Computed values

Crystal & Symmetry & Case & Functional & Remark & Result \\
\hline
surface reaction SiH2Cl2_ad → SiHCl2_ad + H_ad on Si-terminated NbSi2(10-12) in the presence of 16.3 coadsorbed F per nm² & - & supercell area of 1.53 nm² & r2SCAN+rVV10//rev-vdW-DF2 & the same calculation in rev-vdW-DF2 missed its lab check on clean surfaces' barriers; the surface itself rearranges; the layer rearranges into a higher form than its reference, and a lower one may exist; an adsorbed state may be short-lived; the layer has a lower arrangement that the search missed; counts from the reactant's rearranged layer; may include a further rebuilding of the surface; no saddle, and the path may rise further & height of the proposed path's energy maximum above the individually adsorbed products 0.19 eV \\
silicon carbide & #186 & Cr on the Si sublattice at the C-terminated core of the Frank partial dislocation of vacancy character, 4H polytype, b = 1/4[0001], ξ along ⟨11-20⟩, faulted (0001) plane, lowest-energy core among those searched, 12.3 Å line length per defect & HSE06 on r2SCAN geometries & not checked against measurements & most stable charge state at the dislocation core with the Fermi level at mid-gap 0.00 e; most stable charge state in the bulk with the Fermi level at mid-gap 0.00 e; ε(0/-1) − E_VBM,bulk at the core 1.70 eV; charge transition level ε(+1/0) in the bulk, relative to the VBM 0.03 eV; charge transition level ε(0/-1) in the bulk, relative to the VBM 2.38 eV; charge transition level ε(-1/-2) in the bulk, relative to the VBM 3.01 eV \\
diamond (carbon) & - & arsenic-vacancy complex (As_C–V_C), total spin moment of 2 μB in the +1 charge state and 1 μB in the 0 charge state & HISS & other motions may carry the capture; such barriers missed their lab check, and real ones can be far lower & Marcus activation energy for hole capture by the defect in charge state 0 0.58 eV \\
amorphous HfO2 on amorphous Al2O3 & - & O vacancy (charge 0; 0.1 Å into the amorphous Al2O3 from the interface; nearest its centre are Al at 1.4 Å, Hf at 2.1 Å and Al at 2.1 Å) in a stack & PBEsol on HSE06 geometries & atoms' shifts narrowly missed their lab check; one small model of the interface; a lower structure may be missing & initial-state Al 2p XPS shift produced by the defect at a single atomic site 1.4 Å from its center -0.20 eV; initial-state Hf 4f XPS shift produced by the defect at a single atomic site 2.1 Å from its center 0.05 eV; initial-state Al 2p XPS shift produced by the defect at a single atomic site 2.1 Å from its center 0.00 eV; initial-state O 1s XPS shift produced by the defect at a single atomic site 2.3 Å from its center -0.02 eV; defect-induced O 1s BE shift without final-state effects (mean of 2 atoms 2.5 Å from the defect center) 0.17 eV; initial-state O 1s XPS shift produced by the defect at a single atomic site 2.7 Å from its center 0.13 eV \\
InGaZnO4 & P2/m & vanadium (V, which isn't a vacancy) on Ga's site, Ga and Zn ordered in rows, charge 0, spin 1, about Cs symmetry, nucleus: Zn with 4 O at 1.98 to 2.00 Å, 3.18 Å from the atom with the most spin, mean of 2 alike & PBEsol on HSE06 geometries & - & ⁶⁷Zn electric quadrupole coupling e²qQ/h -5.95 MHz; Voronoi spin population of the atom 0.005 electrons \\
cadmium selenide & #216 & (111) face, 21.2 Å thick slab, stepped cut, 8.67 × 8.67 Å surface cell, γ = 60°, Se atom 0.01 Å below the topmost atom on one of the two faces & r2SCAN & may depend on the slab's thickness & net Bader charge -0.69 e; shortest Se-Cd interatomic distance 2.561 Å \\
Zr–O bond cleavage in Zr(OH)3-OZr(OH)3 (a cluster model of ZrO2) by H2O2 in aqueous solution with the reagent's O–O bond left intact & - & with 3 more explicit water molecules and 1 mol dm⁻³ etchant, entering group attaches to the metal first, not the most favourable route found & ωB97M-V/SMD//B3LYP-D4 & this method missed its lab check; the metal has fewer neighbors than in many solids, so may react far more easily than its film; the metal may hold too few waters; ωB97M-V's barriers on metals are below measured ones; forms with a further bridge, which can be much lower, were left out & ΔG‡ at 25 °C (maximum rise in G from the reactants or any prior minimum) 60.6 kJ/mol \\
bare NiO(100) surface & - & ligand transfer O* + CCl4 → O-CCl3* + Cl*, which hands Cl to a top Ni atom (originally bonded to 5 O), 1.38 nm² supercell & transition-state theory on HSE06-D3(BJ)//r2SCAN+rVV10 & not checked against measurements; a spin crossing wasn't calculated; its electronic state is in doubt; other bonds change too & log10 of the rate per vacant site in s⁻¹ for barrier crossing from the gas phase, 1 Torr and 150 °C -18.1; log10 of the rate per vacant site in s⁻¹ for barrier crossing from the gas phase, 1 Torr and 250 °C -14.1; log10 of the rate per vacant site in s⁻¹ for barrier crossing from the gas phase, 1 Torr and 350 °C -11.4 \\